Simulation summary

LAK gives tantalum diarsenide in P6222 (at a pressure of 10 GPa) a volume of 16 Å³/atom.